formula	space group	system	theory	remark	result
Ti5Si3 (titanium silicide)	P63/mcm, no. 193	tungsten diffusion via vacancies, on Ti's site, paired with a vacancy of Ti	RPBE on r2SCAN geometries	not checked against measurements; activation energies built on it missed their lab check	migration barrier E_m (∥ [001]) 2.91 eV; upper-bound activation energy for migration in three dimensions 4.13 eV; energy of the highest solute–vacancy exchange transition state above the lowest-energy solute–vacancy pair 2.84 eV
Mo adatom on Al/Mo-terminated A15 Mo3Al(100)	-	ideal cut, lowest-energy termination	r2SCAN meta-GGA	this method missed its lab check on pure metals' adatoms; a lower path may exist; may include the magnetism of the slab's underside; uses lower magnetic states in which it wasn't relaxed; this ideal face wouldn't be stable in equilibrium	barrier height for defect migration along the faster of two perpendicular surface axes 2.18 eV; activation energy of diffusion, formation plus migration (along the faster of two perpendicular surface axes, stoichiometric crystal at 300 °C) 2.83 eV; migration barrier E_m along the slower of two orthogonal in-plane axes 2.18 eV; activation energy of diffusion, formation plus migration (along the slower of two perpendicular surface axes, stoichiometric crystal at 300 °C) 2.83 eV
the Hf adatom on Al-terminated D022 Al3Hf(101)	-	ideal cut, lowest-energy termination	RPBE	the same calculation in r2SCAN missed its lab check on pure metals' adatoms; its lowest form is Hf on Al's site plus Al adatom	migration energy E_m for motion along [010] 0.82 eV; ΔE_f + ΔE_m for diffusive transport along [010], stoichiometric crystal at 300 °C 2.16 eV; barrier height for diffusion in the [010] direction (lowest metastable state on the path taken as zero) 0.33 eV
intermetallic LiAl	Fd-3m, no. 227	interstitial aluminum	GGA-PBEsol	the same calculation in r2SCAN missed its lab check on diffusion in compounds; its lowest form is Al on Li's site plus Li interstitial	migration barrier E_m 0.21 eV; saddle-point energy relative to the unreconstructed defect 0.08 eV
Rh	Fm-3m, no. 225	lattice vacancy, in a larger cell of 256 sites	RPBE	the same calculation in r2SCAN missed its lab check on diffusion in compounds, but not in pure metals	migration barrier E_m 1.77 eV
diffusion of the Al vacancy along the coincidence interface of Al-terminated θ-CuAl2(001) with Ti(0001)	-	matched at 3:15 surface cells, rotated by 15°, Ti strained by 0.1% and -3.6%	r2SCAN meta-GGA	this method missed its lab check; an idealized interface; metastable, as the host can rebuild around the defect; the host has moments that may be an artifact; not relaxed in its magnetic state; the interface was relaxed in a higher electronic state	ΔE_m ([010]) 1.04 eV; ΔE_m ([-100]) 1.04 eV; migration barrier along the easiest direction, referenced to bulk 0.49 eV; migration barrier in the easiest direction minus the bulk's, plus the segregation energy -0.08 eV
NiSi	Pnma	Y migration by the vacancy mechanism, on Ni's site, paired with a vacancy of Ni, axes b < a < c	optB86b-vdW on r2SCAN geometries	not checked against measurements; activation energies built on it missed their lab check	migration barrier E_m (∥ [010]) 2.26 eV; upper bound on the migration barrier within the (001) plane 2.77 eV; upper-bound activation energy for migration in three dimensions 3.19 eV; energy of the highest solute–vacancy exchange transition state above the lowest-energy solute–vacancy pair 2.26 eV
Nb	Im-3m, no. 229	tungsten diffusion via vacancies, on Nb's site, paired with a vacancy of Nb	r2SCAN meta-GGA	not checked against measurements	E_m (3D) 1.47 eV; energy of the highest solute–vacancy exchange transition state above the lowest-energy solute–vacancy pair 1.47 eV; vacancy–solute binding energy, positive for attraction 0.09 eV
Ti2AlN	P63/mmc	Mo migration by the vacancy mechanism, on Al's site, paired with a vacancy of Al	HSE06 on r2SCAN geometries	not checked against measurements; a hybrid on so coarse a k-mesh is unreliable in a metal; activation energies built on it missed their lab check	in-plane migration barrier, (001) plane 1.21 eV; energy of the highest solute–vacancy exchange transition state above the lowest-energy solute–vacancy pair 1.21 eV
C	Fd-3m	H migration by the interstitial mechanism, path: the lowest for long-range travel, charge +1	HSE06 hybrid DFT	-	migration barrier E_m 0.10 eV
TaSi2 (tantalum silicide)	P6222, no. 180	nickel diffusion via vacancies, on Ta's site, paired with a vacancy of Ta	RPBE on r2SCAN geometries	not checked against measurements; an upper bound; activation energies built on it missed their lab check	migration barrier E_m (∥ [001]) 4.91 eV; upper-bound activation energy for migration in three dimensions 5.15 eV; energy of the highest solute–vacancy exchange transition state above the lowest-energy solute–vacancy pair 3.08 eV
the Si vacancy on Os/Si-terminated CsCl-type OsSi(110)	-	ideal cut	GGA-PBEsol	the same calculation in r2SCAN missed its lab check on pure metals' adatoms; this ideal face wouldn't be stable in equilibrium	migration energy E_m for motion along [001] 0.53 eV; ΔE_f + ΔE_m for diffusive transport along [001], stoichiometric crystal at 300 °C 3.18 eV; migration energy E_m for motion across [001] 1.76 eV; E_f + E_m, diffusion ⊥ [001], stoichiometric, 300 °C 4.42 eV
YSi (yttrium silicide)	Cmcm, no. 63	silicon vacancy	r2SCAN meta-GGA	this method missed its lab check on diffusion in compounds; a lower path may exist; uses lower magnetic states in which it wasn't relaxed	activation energy for migration along [100] 4.19 eV; sum of defect formation energy and migration barrier along a, stoichiometric crystal at 300 °C 6.27 eV; migration energy along the b axis 4.30 eV; activation energy Q for diffusion ∥ b, defect formation energy plus migration barrier, stoichiometric compound at 300 °C 6.38 eV
diffusion of the Si self-interstitial along the Σ9 (221)[1-10] symmetric tilt grain boundary in fluorite CoSi2	-	-	RPBE	not checked against measurements	ΔE_m ([1-10]) 0.60 eV
surface V_Al on OsAl(100) (CsCl prototype, Al termination)	-	ideal cut, lowest-energy termination	GGA-PBEsol	the same calculation in r2SCAN missed its lab check on pure metals' adatoms	diffusion barrier E_m 1.40 eV; Arrhenius activation energy for diffusion (formation + migration), stoichiometric material at 300 °C 2.55 eV
zinc-blende InP	F-43m	Ru migration by the interstitial mechanism, path: the lowest for long-range travel, charge 0	HSE06 hybrid DFT	-	migration barrier E_m 0.49 eV
surface Ru vacancy on Al/Ru-terminated RuAl(110) (CsCl structure)	-	ideal cut	GGA-PBEsol	the same calculation in r2SCAN missed its lab check on pure metals' adatoms; uses lower magnetic states in which it wasn't relaxed	migration energy E_m for motion along [001] 1.78 eV; ΔE_f + ΔE_m for diffusive transport along [001], stoichiometric crystal at 300 °C 2.19 eV; migration energy E_m for motion across [001] 1.81 eV; E_f + E_m, diffusion ⊥ [001], stoichiometric, 300 °C 2.22 eV
intermetallic Al3Sc	Pm-3m, no. 221	iridium diffusion via vacancies, on Al's site, paired with a vacancy of Al	RPBE on r2SCAN geometries	not checked against measurements; activation energies built on it missed their lab check	E_m (3D) 1.69 eV; energy of the highest solute–vacancy exchange transition state above the lowest-energy solute–vacancy pair 1.69 eV
Si	-	diffusion of interstitial germanium, path: the lowest for long-range travel, charge 0	r2SCAN meta-GGA	-	migration barrier E_m 0.43 eV
IrSi (iridium silicide)	Pnma, no. 62	V_Ir–V_Si complex	r2SCAN meta-GGA	this method missed its lab check on diffusion in compounds; the perfect crystal would probably distort at 0 K; a lower path may exist; the crystal distorts easily, so it may depend on the cell	activation energy for migration along [100] 1.92 eV; a-direction migration barrier E_m (reference: lowest metastable intermediate on the path) 1.44 eV; migration energy along the b axis 1.47 eV; migration barrier along the b axis relative to the lowest metastable state on the path 1.15 eV; migration energy along the c axis 1.92 eV; migration energy along c, referenced to the lowest-energy metastable state on the migration path 1.44 eV
baddeleyite-type HfO2	-	diffusion of interstitial nickel, path: the lowest for long-range travel within one plane, charge 0	HSE06 hybrid DFT	not checked against measurements	migration barrier E_m 1.82 eV; volume of migration, defined as +∂E_m/∂p 8.0 Å³; slope of migration energy vs. tensile biaxial strain in the (001) plane -114 meV/%; slope of the hopping barrier versus tensile strain for uniaxial loading along [100] -74 meV/%
MgO (magnesium oxide)	-	vacancy-mediated sodium diffusion on the magnesium sublattice, path: the lowest for long-range travel, charge -3	HSE06 hybrid DFT	the pair may not be bound; not checked against measurements	migration barrier E_m 1.71 eV
Zr adatom on the mixed Al–Zr termination of L1_2-type Zr3Al(100)	-	top atoms shifted to the lowest form found in the cut's own cell	r2SCAN meta-GGA	this method missed its lab check on pure metals' adatoms; its lowest form is Zr on Al's site plus Al adatom; may include the magnetism of the slab's underside; uses lower magnetic states in which it wasn't relaxed	diffusion barrier E_m 0.94 eV; Arrhenius activation energy for diffusion (formation + migration), stoichiometric material at 300 °C 2.23 eV; migration barrier counted from the lowest metastable state on its path 0.75 eV
NiAl	Pm-3m	Ta migration by the vacancy mechanism, on Al's site, paired with a vacancy of Al	r2SCAN meta-GGA	not checked against measurements; an upper bound; activation energies built on it missed their lab check	E_m (3D) 2.14 eV; energy of the highest solute–vacancy exchange transition state above the lowest-energy solute–vacancy pair 2.08 eV
4H-SiC	P63mc, no. 186	vacancy-mediated arsenic diffusion on the silicon sublattice, path: the lowest for long-range travel within one plane, charge -2	r2SCAN meta-GGA	not checked against measurements	migration barrier E_m 2.95 eV
intermetallic AuAl	P21/m, no. 11	Al_Au–V_Au defect complex, cell with β = 92°	GGA-PBEsol	the same calculation in r2SCAN missed its lab check on diffusion in compounds; a lower path may exist; the path runs obliquely to this direction	hopping barrier across (100) 1.36 eV; total diffusion activation energy, E_form + E_mig, across (100) in the stoichiometric crystal at 300 °C 3.08 eV; migration barrier measured from the lowest metastable state along the path across (100) 1.34 eV; hopping barrier across (001) 1.36 eV; total diffusion activation energy, E_form + E_mig, across (001) in the stoichiometric crystal at 300 °C 3.08 eV; migration barrier measured from the lowest metastable state along the path across (001) 1.34 eV
intermetallic Pt2Al3	P-3m1, no. 164	platinum vacancy	GGA-PBEsol	the same calculation in r2SCAN missed its lab check on diffusion in compounds	in-plane migration energy E_m (⊥ c) 2.53 eV; activation enthalpy of diffusion perpendicular to c, ΔH_f + ΔH_m, at stoichiometry and 300 °C 4.05 eV
RuTi	Pm-3m	Cu migration by the vacancy mechanism, on Ru's site, paired with a vacancy of Ru	PBEsol on r2SCAN geometries	not checked against measurements; an upper bound; activation energies built on it missed their lab check	E_m (3D) 3.96 eV; energy of the highest solute–vacancy exchange transition state above the lowest-energy solute–vacancy pair 3.28 eV
intermetallic Pd2Al3	P-3m1, no. 164	interstitial palladium	GGA-PBEsol	the same calculation in r2SCAN missed its lab check on diffusion in compounds; a lower path may exist	migration energy along the c axis 4.68 eV; activation energy for diffusion along c (formation + migration), stoichiometric crystal at 300 °C 5.15 eV
the Al vacancy on Al-terminated Os2Al3-type Ru2Al3(001)	-	ideal cut, lowest-energy termination	GGA-PBEsol	the same calculation in r2SCAN missed its lab check on pure metals' adatoms; uses lower magnetic states in which it wasn't relaxed	diffusion barrier E_m 1.42 eV; Arrhenius activation energy for diffusion (formation + migration), stoichiometric material at 300 °C 3.22 eV
B1 ZrN	-	diffusion of interstitial fluorine, path: the lowest for long-range travel	GGA-PBEsol	not checked against measurements	migration barrier E_m 1.86 eV; volume of migration, defined as +∂E_m/∂p 4.0 Å³; biaxial strain sensitivity of the activation energy for migration, (001) plane, tension positive, signed minimum over orientations -411 meV/%; highest slope of migration energy vs. tensile biaxial strain in the (001) plane among hop orientations 44 meV/%; smallest signed change in migration barrier per unit tensile strain over all orientations, uniaxial stress along [100] -172 meV/%; maximum strain derivative of the migration barrier over orientations, uniaxial stress along [100] (tensile strain positive) 209 meV/%
bixbyite In2O3	-	vacancy-mediated carbon diffusion on the oxygen sublattice, path: the lowest for long-range travel, charge 0	GGA-PBEsol	depends on the cell's size; not checked against measurements	migration barrier E_m 1.86 eV